Calculated properties

crystal; theory; remark; result
reaction NO* → N* + O* on Ni/Si-terminated NiSi(010) (axes b < a < c); r²SCAN+rVV10//rev-vdW-DF2; the same calculation in rev-vdW-DF2 missed its lab check; transition-state energy relative to the adsorbed reactant 0.24 eV
SiCl3I* -> SiCl2I* + Cl* on IrSi(011) with Si termination, in the b < a < c setting; rev-vdW-DF2; "this method missed its lab check; further bonds break past the saddle"; "transition-state energy relative to the adsorbed reactant 0.59 eV; saddle-point energy with respect to the gaseous reactant -0.04 eV"
surface reaction SiH2CH3_ads → SiHCH3_ads + H_ads on single-crystal Ni(111); r²SCAN+rVV10//rev-vdW-DF2; the same calculation in rev-vdW-DF2 missed its lab check; transition-state energy relative to the adsorbed reactant 0.05 eV
the reaction SiF4* → SiF3* + F* on W(110); rev-vdW-DF2; "this method missed its lab check; DFT didn't follow the whole path"; "transition-state energy relative to the adsorbed reactant 0.21 eV; saddle-point energy with respect to the gaseous reactant -0.01 eV"